{"formula": "LaNiGa", "sg": "Pnma", "xc": "r²SCAN", "4s-projected electron count per Ga site in the occupied bands": 1.2, "band center ε_4s − E_F of occupied Ga states [eV]": -6.43, "4p-projected electron count per Ga site in the occupied bands": 2.2, "band center ε_4p − E_F of occupied Ga states [eV]": -2.21}
{"formula": "BaRh₃Ga₂", "sg": "P6/mmm", "xc": "r²SCAN", "hyperbolic window width [eV]": 0.00, "average interband dielectric loss factor ε″ over the 800–2500 nm band": 28}
{"formula": "Sc₅Ni₂As", "sg": "I4/mcm", "xc": "r²SCAN", "product of resistivity and electron mean free path along the least favourable axis [×10⁻¹⁶ Ω m²]": 47.4}
{"formula": "HfTaMo", "sg": "I4mm", "xc": "r²SCAN", "partial DOS of Hf 5d states at E_F per eV and Hf atom": 0.99, "partial DOS of Ta 5d states at E_F per eV and Ta atom": 1.02, "partial DOS of Mo 4d states at E_F per eV and Mo atom": 1.15}
{"formula": "CsH2PO4", "sg": "P21/c", "xc": "r²SCAN", "5p-projected electron count per Cs site in the occupied bands": 6.0, "VBM-referenced center of mass of the occupied Cs 5p partial DOS [eV]": -5.74, "1s-projected electron count per H site in the occupied bands": 0.4, "VBM-referenced center of mass of the occupied H 1s partial DOS [eV]": -7.73, "3p-projected electron count per P site in the occupied bands": 1.1, "VBM-referenced center of mass of the occupied P 3p partial DOS [eV]": -5.02}
{"formula": "Ca₅AgZn₂", "sg": "I4/mcm", "xc": "r²SCAN", "interstitial electron count per f.u.": 0.03}
{"formula": "Li₃Pd₃Al₂", "sg": "R3m", "xc": "r²SCAN", "optical dielectric constant (real part, 633 nm)": -14, "imaginary permittivity ε″ at 633 nm": 6.9}
{"formula": "BaPdTe", "sg": "P6̄m2", "xc": "r2SCAN+rVV10 shifted to the HSE06 gap", "computed onset–gap separation (E_onset − E_gap) [eV]": 0.20, "photon energy at which the direct absorption coefficient reaches 10 μm⁻¹ [eV]": 2.10, "absorption coefficient at 589 nm from direct transitions [per μm]": 10, "η_max of an ideal 0.5 μm thick solar cell (direct transitions only) [%]": 15.7}
{"formula": "K4Zn2SnSi", "sg": "Amm2", "xc": "r²SCAN", "a-axis hole effective mass [mₑ]": 0.74, "b-axis hole effective mass [mₑ]": 0.87, "effective mass of holes in the c direction [mₑ]": 2.5}
{"formula": "Ag4GaAl3", "sg": "C2/m", "xc": "r²SCAN", "ε″ (interband, 3 eV)": 9.9, "ε″ (interband, 5 eV)": 3.7}
{"formula": "Y₃AgGa₁₂", "sg": "P4/mmm", "xc": "r²SCAN", "formation enthalpy [eV/atom]": -0.36}
{"formula": "Li3CmSe3", "sg": "R-3", "xc": "r²SCAN", "CBM effective mass [mₑ]": 21.00}
{"formula": "CoFePaO₆", "sg": "P4₂nm", "xc": "r2SCAN+U", "abs(m_spin) on Co (SOC) [μB]": 1.36, "abs(m_spin) on Fe (SOC) [μB]": 3.94, "net spin magnetic moment including spin–orbit interaction [μB per formula unit]": 6.01}
{"formula": "BaPtBi", "sg": "P6̄m2", "xc": "r2SCAN+rVV10", "spectral position of the reflectivity minimum [nm]": 430, "reflectivity at the dip [%]": 24}
{"formula": "La₂Nb₂N₃", "sg": "C2/m", "xc": "r²SCAN", "bulk modulus B [GPa]": 137}
{"formula": "pyrophosphoryl fluoride", "sg": "Pcca", "xc": "r2SCAN+rVV10 shifted to the HSE06 gap", "index of refraction along a at a wavelength of 589 nm": 1.44, "real part of the refractive index for E ∥ b at 589 nm": 1.49, "index of refraction for c-polarized light (589 nm)": 1.43}
{"formula": "TaPd₆Pt", "sg": "I4/mmm", "xc": "r²SCAN", "computed E_gap [eV]": 0.00}
{"formula": "HfTaMoIr", "sg": "F4̄3m", "xc": "r²SCAN", "density of states at the Fermi energy [per eV per atom]": 0.20}
{"formula": "BiHgBr₅", "sg": "C2/c", "xc": "r2SCAN+rVV10", "average Bader charge of Bi [e]": 1.53, "average Bader charge of Hg [e]": 0.73, "average Bader charge of Br [e]": -0.45}
{"formula": "SnVSe₂", "sg": "P6̄m2", "xc": "r²SCAN", "shortest V–Se bond length [Å]": 2.50, "shortest Sn–Se bond length [Å]": 2.95}
{"formula": "C₁₂H₁₂Cl₂N₂O₄S", "sg": "P1̄", "xc": "r2SCAN+rVV10", "computed E_g^dir [eV]": 3.66}
{"formula": "NbW₄Ir₅", "sg": "P4/mmm", "xc": "r²SCAN", "density of states at the Fermi energy [per eV per atom]": 0.48}
{"formula": "Rb₃KAg₂As₂", "sg": "Pm", "xc": "r2SCAN+rVV10", "CBM effective mass [mₑ]": 0.42}
{"formula": "Ni8Al2Sn", "sg": "C2/m", "case": "119Sn Mössbauer spectrum", "xc": "r²SCAN", "Sn Mössbauer isomer shift with respect to CaSnO₃ or SnO₂ [mm/s]": 1.31, "quadrupolar splitting for Sn [mm/s]": 0.41, "zz component of the Sn electric-field-gradient tensor in its principal axis system [×10²¹ V/m²]": -4.91, "asymmetry parameter η of the Sn EFG tensor": 0.03}
{"formula": "Cu₃PTe₄", "sg": "Pmn2₁", "xc": "r2SCAN+rVV10", "3d-projected electron count per Cu site in the occupied bands": 9.8, "band center ε_3d − E_F of occupied Cu states [eV]": -2.89, "3p-projected electron count per P site in the occupied bands": 3.3, "band center ε_3p − E_F of occupied P states [eV]": -5.59, "5s-projected electron count per Te site in the occupied bands": 1.8, "band center ε_5s − E_F of occupied Te states [eV]": -12.00}
{"formula": "VMnRuZn", "sg": "F4̄3m", "xc": "r²SCAN", "computed E_gap [eV]": 0.00}
{"formula": "Ag4Mg2F9", "sg": "C2/c", "xc": "HSE06", "largest unsigned sphere-projected magnetic moment among silver sites [μB]": 0.23}
{"formula": "CaPt₂Al₂", "sg": "P4/nmm", "xc": "r²SCAN", "cell volume per atom [Å³/atom]": 18.5}
{"formula": "CaMgZn₁₀", "sg": "Pmmm", "xc": "r²SCAN", "ε″ (interband, 3 eV)": 14, "ε″ (interband, 5 eV)": 3.5}
{"formula": "GeVO(PO₄)", "sg": "P1̄", "xc": "r2SCAN+U", "hole effective mass at 17° from the normal to the bc plane [mₑ]": 4.0, "hole band mass in a direction inclined at 7° to [001] [mₑ]": 14, "effective hole mass at 6 degrees from the direction perpendicular to the a–c plane [mₑ]": 45}
{"formula": "Ga₅Al₆", "sg": "C2/m", "xc": "r²SCAN", "R at λ = 450 nm [%]": 91, "R at λ = 550 nm [%]": 91, "R at λ = 633 nm [%]": 90, "R at λ = 650 nm [%]": 90}
{"formula": "Pb₂Cu₂Cl₇", "sg": "C2/m", "xc": "r2SCAN+U+rVV10", "magnetic moment [μB/atom]": 0.00}